First-principles data

We ran r²SCAN ΔSCF on an O atom (neighbours Zn at 1.92 Å (which has 4 O), Zn at 1.97 Å (4 O), Zn at 2.01 Å (4 O), In at 2.29 Å (6 O)) in amorphous In-Ga-Zn-O (In:Ga:Zn = 1:1:2) (defect-free, quenched sample 6) (remark: not checked against measurements; a learned potential made the glass) and found that its ΔEB(O 1s) with respect to the pristine-film O average is -0.12 eV.
When an O atom (bonded to 4 In at 2.05 to 2.28 Å) in amorphous In-Ga-Zn-O (In:Ga:Zn = 1:2:1) (defect-free, quenched sample 3) is calculated with r²SCAN with semicore states (remark: such values missed their lab check; a learned potential made the glass), the ¹⁷O quadrupole coupling constant (C_Q) is 1.94 MHz.